Compound; Space group; Theory; Result
monoclinic Na3Hg6Sn4F23; Cm; an independent-particle absorption spectrum (r2SCAN, shifted to HSE06's gap); "birefringence (λ = 589 nm) 0.571; index of refraction n for 589 nm light 1.83; computed absorption onset offset E_onset − Eg 0.18 eV"
monoclinic MgBeBr4; C2/m; rev-vdW-DF2; "mass density 3.74 g cm⁻³; signed distance to the hull of all other phases (positive above) 22 meV/atom"